Calculated properties

orthorhombic AgAu5 (No. 65) by r2SCAN (remark: metallic, and in good metals electrons carry most of the heat) -> K/μ 6.60, compressional wave velocity 3.17 km/s, transverse acoustic velocity 1.13 km/s, vm 1.28 km/s, Debye characteristic temperature 147 K, amorphous limit of the lattice thermal conductivity 0.45 W m⁻¹ K⁻¹